DFT results

Calculations on Cd knocked out of GaSb at −2.2% strain with PBEsol Born-Oppenheimer dynamics with relativistic knock-on kinematics yield a least electron energy that displaces of 240 keV.

Calculations on the Cd recoil in AlAs under −1.5% strain with VASP (LDA) yield a least electron energy that displaces of 332 keV, an energy of the Frenkel pair of 3.88 eV, a barrier against return of 0.444 eV and a pair's relaxation volume of -10.2 Å³.